Relaxed structures from a DFT study of interstitial O near the interface of amorphous HfO2 on amorphous InGaZn4O7

They can include metastable forms and reference structures, such as a clean host or a free molecule. Learned potentials proposed many of the starting structures, and made any amorphous part.

A periodic cell (Ga11Hf40In11O158Zn44), relaxed in r2SCAN:
264
Lattice="11 0 0 0 11 0 0 0 26.5684" pbc="T T T"
O 4.384 8.59 0.114
O 2.941 6.47 0.624
O 10.972 7.175 0.596
In 1.346 2.604 0.91
O 9.711 9.503 0.948
O 6.745 8.906 0.952
Zn 0.12 10.829 0.972
Zn 7.353 7.064 1.115
O 6.154 5.53 1.308
O 1.862 10.019 1.271
Zn 5.945 1.754 1.412
Zn 2.829 8.386 1.375
O 1.195 4.564 1.486
In 7.96 10.459 1.622
O 5.191 10.956 1.556
Zn 4.393 6.007 1.939
O 10.789 1.561 2.007
Zn 3.31 0.087 2.067
Zn 10.152 7.923 2.221
O 7.755 1.397 2.347
O 5.281 3.241 2.421
O 2.548 1.847 2.482
Zn 5.505 9.104 2.524
O 8.827 4.093 2.681
Zn 6.84 4.322 2.699
Ga 9.245 2.337 2.792
O 8.408 7.234 2.796
O 4.165 7.797 2.842
Zn 1.449 5.192 3.243
O 3.438 5.407 3.601
O 7.013 9.915 3.601
Zn 0.945 1.823 3.735
In 3.7 3.196 3.707
O 0.077 6.497 3.685
O 10.233 9.159 3.942
O 3.933 10.592 3.966
In 9 5.682 4.122
Zn 5.745 0.222 4.344
O 1.686 3.524 4.435
O 9.939 1.862 4.517
Zn 8.184 8.67 4.482
O 7.024 4.87 4.6
Ga 3.593 7.046 4.579
O 2.158 8.349 4.572
Zn 10.117 10.923 4.741
Ga 0.376 7.941 4.796
O 5.017 2.071 4.987
O 1.237 0.286 5.097
Ga 2.716 10.029 5.155
Zn 6.352 3.356 5.503
O 8.239 7.169 5.682
O 5.027 7.39 5.678
Zn 1.016 4.683 5.917
O 10.011 4.941 5.862
Zn 9.544 3.05 6.119
Zn 6.488 6.139 6.091
O 8.867 10.374 6.117
O 2.35 6.086 6.265
O 5.979 10.848 6.355
Ga 1.163 1.343 6.646
O 0.064 7.924 6.598
Zn 4.655 1.309 6.736
O 7.748 2.409 6.726
Zn 5.341 8.982 6.738
Ga 7.656 0.49 6.933
O 0.443 2.99 6.927
O 5.333 4.508 6.88
O 3.284 9.497 6.869
In 9.442 6.561 7.334
O 2.841 1.132 7.384
Zn 10.176 9.562 7.389
Zn 3.683 5.293 7.472
Zn 1.967 7.65 7.56
O 0.075 0.301 7.71
O 7.616 5.511 7.978
O 6.332 8.338 8.332
In 6.564 3.652 8.429
O 5.221 2.011 8.478
Ga 2.663 10.457 8.459
O 7.68 0.262 8.746
Zn 0.641 3.881 8.723
O 10.685 5.566 8.724
O 3.483 6.896 8.837
O 9.383 8.381 8.764
O 1.447 9.094 8.828
O 2.603 4.144 8.879
Zn 3.314 2.355 9.2
Ga 0.235 0.925 9.448
Zn 4.63 8.353 9.448
Zn 5.74 0.549 9.622
In 6.735 6.461 9.608
O 4.194 10.249 9.583
O 2.042 0.776 9.82
O 10.673 2.597 9.815
In 7.694 9.343 9.81
O 5.348 4.888 10.026
In 10.944 8.944 10.32
Zn 8.271 1.341 10.438
O 7.366 3.107 10.402
In 3.294 5.51 10.445
O 10.096 10.884 10.393
Ga 10.284 5.914 10.461
O 8.433 6.117 10.873
O 6.057 8.003 10.85
O 4.083 2.091 11.026
O 0.545 7.106 11.063
O 6.897 10.989 11.098
Zn 5.579 3.348 11.369
O 8.944 8.872 11.505
In 3.334 10.98 11.527
Zn 8.418 4.259 11.625
O 10.419 4.547 11.712
Zn 10.761 2.622 11.779
O 1.587 9.788 11.908
O 2.291 4.592 12.063
O 3.722 6.899 12.075
Zn 2.072 7.95 12.165
O 9.08 1.591 12.307
Zn 9.422 10.623 12.27
Zn 2.743 2.661 12.38
Zn 8.317 7.384 12.545
Ga 5.174 7.951 12.584
O 4.728 9.744 12.578
O 1.022 1.799 12.952
Zn 6.395 10.782 12.958
Zn 0.564 5.448 13.06
O 5.14 4.014 13.159
O 6.568 7.029 13.406
O 3.715 0.935 13.452
O 8.176 4.094 13.544
Zn 3.472 5.104 13.617
Zn 1.059 10.85 13.689
O 6.541 1.62 13.791
O 1.409 7.107 13.769
Ga 8.277 2.266 13.889
O 9.575 6.65 13.857
O 10.229 9.955 13.891
Zn 6.48 5.089 13.959
Zn 10.763 8.102 14.349
O 7.201 9.593 14.288
O 2.942 3.2 14.364
O 10.933 4.245 14.603
Zn 4.095 10.264 14.598
Hf 4.8 2.237 14.678
O 4.549 8.204 14.7
O 2.204 9.713 14.865
Hf 1.131 2.669 14.967
O 9.347 1.516 15.188
Hf 9.278 5.233 15.305
O 3.112 5.749 15.441
Hf 2.611 7.709 15.405
Hf 8.782 10.305 15.403
Hf 6.542 7.845 15.529
O 1.004 0.836 15.607
O 7.27 5.882 15.588
O 4.776 0.682 16.016
O 5.081 3.76 16.034
O 8.498 8.328 16.121
O 8.192 3.727 16.199
O 0.682 7.922 16.159
O 7.554 0.456 16.545
O 10.29 9.963 16.66
O 1.842 3.295 16.777
Hf 1.348 10.248 16.869
O 5.401 6.581 16.999
O 5.907 9.108 17.016
Hf 3.379 4.637 17.134
O 9.822 6 17.065
Hf 8.74 2.062 17.239
O 2.952 8.767 17.162
Hf 6.615 4.714 17.359
Hf 10.155 7.987 17.496
Hf 5.861 0.08 17.669
O 1.98 0.665 18.092
O 10.252 3.492 18.064
Hf 4.511 7.931 18.184
O 10.183 1.004 18.278
O 7.275 2.89 18.346
O 3.002 6.248 18.355
Hf 0.926 2.276 18.479
O 4.899 4.291 18.48
O 7.707 5.809 18.686
O 0.444 9.304 18.668
O 8.797 8.691 18.927
O 7.522 0.322 19.013
O 4.734 9.892 18.976
Hf 9.587 5.127 19.137
O 5.114 1.496 19.19
O 2.321 3.816 19.154
O 0.221 6.7 19.208
Hf 9.37 10.626 19.595
O 5.649 7.442 19.851
Hf 4.194 3.24 20.059
Hf 1.841 5.659 20.082
Hf 7.225 2.02 20.342
Hf 7.679 7.744 20.31
O 8.665 3.674 20.426
O 0.633 1.971 20.469
Hf 1.107 8.84 20.457
Hf 4.387 0.001 20.567
O 10.951 4.663 20.748
O 2.716 7.532 20.71
O 2.428 10.333 20.673
O 9.013 1.172 20.854
O 8.987 6.423 20.872
O 5.91 3.48 21.049
O 3.351 1.703 21.147
O 10.873 10.361 21.076
O 3.481 4.846 21.252
O 8.375 9.567 21.309
O 6.185 0.544 21.426
Hf 10.068 2.777 21.529
Hf 4.712 7.443 21.708
Hf 1.612 0.789 21.893
O 4.764 9.477 21.891
O 10.975 7.898 22.036
O 6.761 8.016 22.177
O 1.401 5.832 22.377
Hf 10.197 5.915 22.411
O 7.743 2.524 22.695
O 5.733 5.948 22.653
Hf 6.662 10.077 22.726
O 1.532 2.974 22.773
Hf 6.52 4.12 22.919
Hf 9.929 9.971 22.945
O 10.805 1.075 23.009
O 1.419 9.685 23.065
O 10.231 3.934 23.234
Hf 2.787 4.429 23.157
O 8.329 5.618 23.354
O 3.6 7.454 23.394
Hf 1.557 7.643 23.464
O 4.66 3.453 23.594
O 8.291 10.994 23.592
O 2.657 0.759 23.694
O 8.861 8.379 23.858
Hf 7.14 7.113 24.119
O 5.728 0.523 24.188
Hf 0.279 2.456 24.491
O 10.966 6.756 24.537
O 6.078 8.886 24.51
Hf 7.593 1.597 24.745
Hf 4.178 1.792 24.824
O 2.464 5.696 24.789
O 2.398 3.054 24.9
O 7.279 3.786 24.9
Zn 9.143 4.31 24.922
O 10.751 9.837 24.925
Hf 1.872 10.421 25.037
O 9.422 2.141 25.217
O 5.633 6.131 25.267
O 2.115 8.407 25.299
Hf 3.937 7.141 25.429
Hf 9.861 8.167 25.691
O 0.036 4.119 25.765
O 3.702 0.056 25.864
O 8.235 6.98 25.929
O 0.917 1.073 26.005
O 5.681 2.374 26.133
Hf 5.586 10.132 26.087
O 3.062 3.106 26.22
O 7.357 0.223 26.288
Zn 5.997 4.392 26.255
Hf 1.102 5.739 26.39

A periodic cell (Ga11Hf40In11O158Zn44), relaxed in r2SCAN:
264
Lattice="11 0 0 0 11 0 0 0 26.5684" pbc="T T T"
O 4.38 8.609 0.079
In 1.198 2.737 0.626
O 2.948 6.445 0.61
O 10.936 7.202 0.577
O 6.755 9.001 0.918
O 9.684 9.582 0.905
Zn 0.142 10.861 1.034
Zn 7.329 7.133 1.128
O 6.192 5.539 1.314
Zn 2.818 8.335 1.327
Zn 5.183 1.891 1.412
O 1.816 9.938 1.443
O 2.997 2.147 1.547
O 1.195 4.618 1.452
O 5.113 10.983 1.519
In 7.919 10.606 1.592
Zn 4.42 5.975 1.939
O 10.917 1.668 2.021
Zn 10.142 8.022 2.197
Zn 3.294 10.839 2.249
O 7.845 1.417 2.517
Zn 5.555 9.131 2.524
O 5.309 3.329 2.628
O 8.914 4.135 2.68
Zn 6.942 4.296 2.67
Ga 9.322 2.373 2.819
O 8.419 7.284 2.789
O 4.215 7.813 2.78
O 2.758 1.655 2.938
Zn 1.468 5.241 3.205
O 3.445 5.494 3.636
O 7.024 9.936 3.592
O 0.1 6.537 3.679
Zn 0.942 1.942 3.768
O 10.271 9.2 3.932
In 3.775 3.355 3.964
In 9.036 5.73 4.115
O 4.073 10.453 4.07
Zn 5.832 0.274 4.376
O 1.709 3.622 4.443
Ga 3.676 7.161 4.515
Zn 8.206 8.701 4.458
O 10.032 1.906 4.553
O 7.082 4.883 4.604
O 2.2 8.376 4.604
Zn 10.158 10.958 4.735
Ga 0.409 7.974 4.789
O 1.309 0.316 5.118
O 5.077 2.075 5.081
Ga 2.76 10.048 5.228
Zn 6.451 3.356 5.506
O 8.259 7.208 5.675
O 5.068 7.423 5.671
Zn 1.008 4.742 5.949
O 10.02 4.973 5.873
Zn 6.515 6.148 6.075
O 8.913 10.415 6.116
Zn 9.586 3.081 6.151
O 2.321 6.09 6.373
O 6.039 10.86 6.39
O 0.074 7.957 6.588
Ga 1.198 1.362 6.668
Zn 5.388 9.003 6.745
Zn 4.701 1.283 6.8
O 7.8 2.432 6.757
O 0.481 3.012 6.94
O 5.34 4.518 6.862
O 3.334 9.515 6.927
Ga 7.709 0.513 6.958
In 9.452 6.593 7.331
O 2.871 1.151 7.423
Zn 10.204 9.583 7.387
Zn 3.704 5.309 7.494
Zn 1.964 7.64 7.602
O 0.11 0.316 7.726
O 7.617 5.54 7.973
In 6.572 3.682 8.434
O 6.354 8.36 8.354
O 5.252 2.032 8.519
Ga 2.679 10.467 8.492
Zn 0.664 3.906 8.734
O 10.684 5.58 8.727
O 7.718 0.285 8.768
O 9.403 8.403 8.763
O 1.465 9.098 8.847
O 2.622 4.153 8.913
O 3.517 6.911 8.875
Zn 3.331 2.366 9.22
Ga 0.249 0.943 9.461
Zn 4.645 8.379 9.464
In 6.74 6.483 9.612
O 4.212 10.272 9.618
Zn 5.756 0.572 9.662
O 2.052 0.786 9.848
O 10.685 2.616 9.819
In 7.714 9.36 9.814
O 5.365 4.902 10.035
In 10.954 8.957 10.329
Zn 8.287 1.371 10.433
O 7.379 3.131 10.411
O 10.114 10.895 10.401
In 3.31 5.52 10.465
Ga 10.287 5.929 10.462
O 8.438 6.135 10.877
O 6.066 8.017 10.87
O 4.098 2.102 11.046
O 6.923 0 11.114
O 0.553 7.115 11.066
Zn 5.592 3.363 11.378
O 8.953 8.877 11.508
In 3.332 10.992 11.545
Zn 8.421 4.283 11.636
O 10.421 4.564 11.72
Zn 10.77 2.642 11.78
O 1.59 9.794 11.921
O 2.292 4.603 12.079
O 3.727 6.898 12.104
Zn 2.079 7.956 12.165
O 9.087 1.614 12.301
Zn 9.412 10.642 12.258
Zn 2.751 2.676 12.387
Zn 8.312 7.395 12.55
Ga 5.177 7.959 12.592
O 4.722 9.751 12.594
O 1.026 1.818 12.958
Zn 6.385 10.792 12.96
Zn 0.566 5.455 13.065
O 5.144 4.024 13.171
O 6.564 7.028 13.416
O 3.708 0.944 13.465
O 8.181 4.112 13.556
Zn 3.479 5.122 13.629
Zn 1.05 10.867 13.691
O 6.537 1.629 13.786
O 1.399 7.117 13.765
Ga 8.271 2.282 13.874
O 9.561 6.66 13.874
O 10.219 9.972 13.876
Zn 6.484 5.093 13.976
Zn 10.753 8.121 14.329
O 7.181 9.586 14.279
O 2.952 3.214 14.375
O 10.931 4.262 14.619
Zn 4.085 10.267 14.605
Hf 4.8 2.246 14.684
O 4.533 8.204 14.708
O 2.19 9.727 14.875
Hf 1.138 2.69 14.969
O 9.323 1.522 15.178
Hf 9.28 5.25 15.331
Hf 2.589 7.711 15.403
Hf 8.757 10.322 15.375
O 3.102 5.755 15.457
Hf 6.525 7.843 15.525
O 0.985 0.861 15.61
O 7.268 5.89 15.61
O 4.765 0.684 16.013
O 5.091 3.764 16.051
O 0.658 7.919 16.145
O 8.48 8.336 16.109
O 8.189 3.746 16.212
O 7.533 0.46 16.53
O 10.267 9.974 16.614
O 1.841 3.314 16.785
Hf 1.326 10.258 16.861
O 5.378 6.554 17.008
O 5.891 9.094 17.005
O 9.822 6.01 17.111
Hf 8.726 2.062 17.22
Hf 3.381 4.646 17.156
O 2.916 8.752 17.172
Hf 6.599 4.706 17.375
Hf 10.115 8.015 17.461
Hf 5.845 0.069 17.661
O 1.976 0.668 18.076
O 10.241 3.499 18.055
O 10.163 0.999 18.244
Hf 4.484 7.911 18.179
O 7.247 2.867 18.331
O 2.989 6.231 18.379
Hf 0.912 2.274 18.457
O 4.889 4.269 18.515
O 0.373 9.345 18.628
O 7.689 5.818 18.732
O 8.767 8.652 18.916
O 7.5 0.288 18.993
O 4.724 9.866 18.951
O 5.087 1.474 19.191
O 2.312 3.784 19.185
Hf 9.576 5.109 19.17
O 0.267 6.79 19.318
Hf 9.36 10.602 19.553
O 5.613 7.407 19.841
Hf 4.173 3.208 20.091
Hf 1.828 5.613 20.136
Hf 7.213 1.987 20.318
Hf 7.651 7.67 20.279
O 0.599 1.923 20.428
O 8.659 3.639 20.378
Hf 1.058 8.728 20.383
Hf 4.354 10.951 20.545
O 2.397 10.259 20.598
O 10.939 4.644 20.734
O 2.702 7.495 20.739
O 9.001 1.133 20.815
O 8.961 6.384 20.939
O 10.864 10.291 21.029
O 5.901 3.43 21.068
O 3.326 1.635 21.161
O 3.475 4.845 21.289
O 8.338 9.515 21.275
O 6.162 0.515 21.411
Hf 10.052 2.751 21.523
Hf 4.683 7.364 21.696
Hf 1.557 0.711 21.804
O 4.741 9.43 21.861
O 10.961 7.907 22.06
O 6.725 7.961 22.155
O 1.366 5.824 22.38
Hf 10.164 5.898 22.497
O 7.808 2.521 22.648
O 5.733 5.881 22.65
O 1.497 3.021 22.659
Hf 6.627 10.017 22.669
O 10.768 1.054 22.913
Hf 9.917 9.859 22.859
Hf 6.484 4.046 22.95
O 1.509 9.669 23.039
O 10.251 3.918 23.224
Hf 2.738 4.399 23.208
O 3.614 7.471 23.405
O 4.567 3.405 23.513
O 8.27 5.486 23.464
Hf 1.563 7.63 23.457
O 8.286 10.875 23.546
O 2.347 0.915 23.742
O 8.868 8.246 23.771
Hf 7.119 7.084 24.096
O 5.713 0.615 24.202
Hf 0.441 2.397 24.379
O 10.933 6.718 24.528
O 6.106 8.918 24.491
Hf 7.721 1.491 24.624
Hf 4.036 1.819 24.764
O 2.425 5.741 24.766
O 10.708 9.764 24.81
Zn 9.1 4.125 24.907
O 7.14 3.561 24.953
Hf 1.799 10.392 25.006
O 9.508 2.099 25.122
O 2.336 3.072 25.167
O 5.613 6.12 25.251
O 2.056 8.369 25.323
Hf 3.926 7.146 25.429
O 3.651 -0.001 25.724
Hf 9.823 8.158 25.674
O 10.994 4.092 25.766
O 8.169 7.049 25.928
O 0.826 0.949 26.007
Hf 5.559 10.18 26.046
O 7.259 0.399 26.292
O 4.963 2.712 26.268
Zn 5.917 4.418 26.255
Hf 1.06 5.765 26.348

A periodic cell (Ga11Hf40In11O158Zn44, charge +1, net moment 1 μB), relaxed in r2SCAN:
264
Lattice="11 0 0 0 11 0 0 0 26.5684" pbc="T T T"
O 4.34 8.634 0.154
O 10.905 7.12 0.573
O 3 6.391 0.695
O 9.541 9.596 0.746
O 1.338 9.706 0.699
In 1.398 2.458 0.857
O 6.691 8.946 1.002
Zn 7.368 7.116 1.135
O 6.241 5.538 1.288
O 5.345 0.084 1.519
Zn 5.909 1.958 1.462
O 1.278 4.447 1.469
Zn 3.163 8.104 1.659
In 7.861 10.55 1.671
O 2.12 9.761 1.788
O 10.784 1.7 1.997
Zn 3.558 0.182 2.143
Zn 4.476 5.714 2.053
Zn 10.133 8.117 2.126
O 7.733 1.537 2.319
O 2.61 1.804 2.467
O 5.247 3.434 2.545
O 8.878 4.181 2.694
Zn 6.923 4.387 2.729
Zn 5.664 8.976 2.706
Ga 9.276 2.418 2.782
O 8.449 7.333 2.79
O 4.435 7.587 3.011
Zn 1.412 5.118 3.226
Zn 0.911 1.794 3.655
O 3.374 5.352 3.665
O 0.12 6.471 3.679
O 7.09 9.97 3.653
In 3.664 3.168 3.8
O 10.322 9.176 3.892
O 4.066 10.462 3.949
In 9.05 5.764 4.12
Zn 5.81 0.246 4.404
O 9.913 1.857 4.524
O 1.658 3.452 4.451
O 2.244 8.307 4.522
O 7.087 4.896 4.643
Zn 8.296 8.757 4.573
Ga 3.608 6.923 4.725
Ga 0.448 7.93 4.744
Zn 10.175 10.938 4.706
O 5.045 2.039 4.999
O 1.316 0.283 5.056
Ga 2.771 9.996 5.126
Zn 6.378 3.361 5.485
O 8.293 7.204 5.692
O 5.04 7.326 5.815
Zn 1.033 4.683 5.912
O 10.041 4.96 5.868
Zn 9.565 3.067 6.105
Zn 6.553 6.132 6.141
O 8.915 10.346 6.083
O 2.405 6.072 6.26
O 6.026 10.835 6.387
Ga 1.207 1.363 6.599
O 0.133 7.928 6.553
O 7.771 2.403 6.722
Zn 4.706 1.306 6.773
Zn 5.369 8.975 6.765
Ga 7.72 0.484 6.925
O 0.47 2.997 6.928
O 5.338 4.45 6.88
O 3.312 9.499 6.852
In 9.486 6.573 7.334
O 2.872 1.143 7.367
Zn 10.265 9.557 7.37
Zn 3.729 5.29 7.512
Zn 1.999 7.66 7.561
O 0.102 0.325 7.662
O 7.619 5.528 7.961
In 6.589 3.645 8.423
O 6.37 8.348 8.357
Ga 2.68 10.475 8.437
O 5.243 2.006 8.51
O 7.731 0.268 8.736
Zn 0.652 3.883 8.719
O 10.705 5.572 8.73
O 9.436 8.389 8.738
O 3.491 6.91 8.844
O 1.453 9.12 8.798
O 2.613 4.155 8.888
Zn 3.327 2.365 9.202
Ga 0.241 0.936 9.408
Zn 4.648 8.362 9.459
Zn 5.766 0.53 9.618
In 6.742 6.461 9.611
O 4.202 10.255 9.573
O 2.048 0.789 9.799
O 10.672 2.602 9.806
In 7.742 9.345 9.787
O 5.345 4.898 10.019
In 10.976 8.955 10.314
Zn 8.287 1.364 10.412
O 7.375 3.126 10.404
O 10.118 10.886 10.366
In 3.288 5.52 10.455
Ga 10.3 5.926 10.464
O 8.444 6.129 10.869
O 6.059 7.999 10.861
O 4.074 2.106 11.035
O 0.574 7.113 11.05
O 6.928 10.984 11.085
Zn 5.577 3.36 11.359
In 3.328 0 11.511
O 8.962 8.868 11.491
Zn 8.427 4.277 11.631
O 10.426 4.559 11.719
Zn 10.779 2.632 11.765
O 1.588 9.804 11.905
O 2.288 4.601 12.08
O 3.717 6.897 12.095
Zn 2.077 7.967 12.169
Zn 9.419 10.637 12.231
O 9.089 1.609 12.281
Zn 2.747 2.676 12.398
Zn 8.301 7.395 12.537
Ga 5.169 7.961 12.573
O 4.709 9.753 12.567
Zn 6.378 10.789 12.93
O 1.02 1.833 12.976
Zn 0.572 5.454 13.067
O 5.143 4.021 13.157
O 6.55 7.036 13.414
O 3.71 0.953 13.451
O 8.181 4.114 13.555
Zn 3.489 5.134 13.61
Zn 1.042 10.886 13.684
O 6.538 1.622 13.77
Ga 8.269 2.281 13.847
O 1.385 7.132 13.765
O 9.549 6.674 13.87
O 10.208 9.989 13.869
Zn 6.481 5.095 13.968
Zn 10.74 8.138 14.312
O 7.156 9.597 14.277
O 2.956 3.223 14.396
O 10.935 4.282 14.635
Zn 4.074 10.278 14.587
Hf 4.806 2.246 14.672
O 4.515 8.225 14.709
O 2.176 9.747 14.872
Hf 1.143 2.711 14.99
O 9.303 1.531 15.172
Hf 9.277 5.269 15.328
O 3.102 5.775 15.432
Hf 2.571 7.732 15.401
Hf 8.736 10.34 15.361
Hf 6.504 7.852 15.517
O 0.972 0.881 15.618
O 7.258 5.902 15.605
O 4.761 0.698 16.015
O 5.105 3.781 16.03
O 0.637 7.954 16.142
O 8.461 8.353 16.104
O 8.198 3.77 16.227
O 7.531 0.465 16.551
O 10.238 10.011 16.617
O 1.842 3.325 16.822
Hf 1.3 10.283 16.859
O 5.363 6.562 17.007
O 5.867 9.103 17.01
Hf 3.39 4.657 17.114
O 9.807 6.028 17.117
Hf 8.733 2.075 17.206
O 2.893 8.773 17.178
Hf 6.594 4.714 17.361
Hf 10.084 8.036 17.443
Hf 5.832 0.069 17.662
O 1.936 0.685 18.103
O 10.246 3.515 18.072
Hf 4.461 7.927 18.174
O 10.142 1.032 18.298
O 7.238 2.849 18.319
O 2.971 6.231 18.342
Hf 0.905 2.3 18.518
O 4.88 4.26 18.496
O 0.326 9.376 18.631
O 7.672 5.818 18.737
O 8.745 8.655 18.914
O 7.466 0.259 19.019
O 4.705 9.879 18.973
O 5.088 1.487 19.221
O 2.296 3.793 19.247
Hf 9.553 5.107 19.177
O 0.269 6.813 19.325
Hf 9.34 10.601 19.554
O 5.611 7.413 19.827
Hf 4.171 3.227 20.083
Hf 1.828 5.661 20.096
Hf 7.184 1.973 20.294
Hf 7.644 7.671 20.272
O 8.614 3.633 20.385
Hf 1.035 8.759 20.364
O 0.613 1.994 20.528
O 2.381 10.279 20.627
Hf 4.34 10.962 20.569
O 2.708 7.563 20.669
O 8.961 1.114 20.842
O 10.91 4.655 20.759
O 8.958 6.39 20.929
O 10.852 10.342 21.039
O 5.885 3.4 21.114
O 3.307 1.662 21.163
O 3.582 5.013 21.195
O 8.34 9.501 21.292
O 6.144 0.504 21.449
Hf 9.984 2.729 21.56
Hf 4.671 7.368 21.657
Hf 1.57 0.715 21.85
O 4.69 9.423 21.912
O 10.923 7.95 22.035
O 6.698 7.966 22.154
O 1.385 5.901 22.323
Hf 10.201 5.887 22.448
O 5.733 5.877 22.642
O 7.85 2.521 22.687
Hf 6.604 10.005 22.699
Hf 9.89 9.859 22.838
Hf 6.542 4.077 22.944
O 10.85 1.191 22.972
O 1.796 3.266 22.989
O 1.426 9.726 23.062
O 10.275 3.903 23.234
Hf 3.006 4.723 23.158
O 8.277 5.505 23.427
O 3.556 7.198 23.36
Hf 1.532 7.681 23.428
O 8.274 10.905 23.522
O 4.65 3.49 23.658
O 2.458 0.928 23.762
O 8.827 8.287 23.792
Hf 7.086 7.082 24.093
O 5.705 0.598 24.291
Hf 0.558 2.555 24.456
O 10.954 6.769 24.466
O 6.053 8.898 24.522
Hf 7.66 1.51 24.602
Hf 4.038 1.903 24.885
Zn 9.113 4.203 24.915
O 2.422 5.672 24.895
O 10.655 9.823 24.852
O 7.233 3.597 24.962
Hf 1.826 10.445 25.043
O 5.578 6.13 25.244
O 2.165 8.415 25.222
O 9.498 1.911 25.257
Hf 3.877 7.149 25.498
O 2.386 2.931 25.608
O 10.913 4.128 25.736
Hf 9.805 8.099 25.66
O 3.63 0.074 25.894
O 0.795 0.986 25.948
O 8.165 6.991 25.91
Hf 5.558 10.181 26.107
Zn 5.954 4.434 26.24
O 7.385 0.291 26.264
Zn 9.984 0.255 26.258
O 5.169 2.634 26.362
Hf 1.06 5.637 26.447
